Task: estimate the harmonic transition-state theory on optB88-vdW//rev-vdW-DF2 result for ring-opening reaction of cyclo[CH(O)CHCHCHCHCH]* to adsorbed CHCHCHCHCHCHO over Rh(111) (remark: the same calculation in rev-vdW-DF2 missed its lab check on barriers).
Answer: decadic logarithm of the forward rate coefficient in s⁻¹ at 200 °C 4.3, decadic logarithm of the forward rate coefficient in s⁻¹ at 300 °C 5.9, decadic logarithm of the forward rate coefficient in s⁻¹ at 400 °C 7.1 and log10(k_−1/s⁻¹), reverse step, T = 300 °C 5.0

Q: What does harmonic transition-state theory on r²SCAN+rVV10//rev-vdW-DF2 give for the reaction MoCp(CO)(NO)* → MoCp(NO)* + CO* on Mo(110) (remark: the same calculation in rev-vdW-DF2 missed its lab check on barriers)?
A: The decadic logarithm of the forward rate coefficient in s⁻¹ at 200 °C is 2.4, the decadic logarithm of the forward rate coefficient in s⁻¹ at 300 °C is 4.3, the decadic logarithm of the forward rate coefficient in s⁻¹ at 400 °C is 5.7 and the common logarithm of the rate constant of the back reaction in s⁻¹ per site, at 300 °C and unit coverages is 10.5.

Task: estimate the harmonic transition-state theory on optB88-vdW//rev-vdW-DF2 result for the reaction RuO(Cp)* → Ru(Cp)* + O* on Ru(0001) (remark: the same calculation in rev-vdW-DF2 missed its lab check on barriers).
Answer: decadic logarithm of the forward rate coefficient in s⁻¹ at 200 °C 11.3, decadic logarithm of the forward rate coefficient in s⁻¹ at 300 °C 11.6, decadic logarithm of the forward rate coefficient in s⁻¹ at 400 °C 11.8 and common logarithm of the rate constant of the back reaction in s⁻¹ per site, at 300 °C and unit coverages 5.3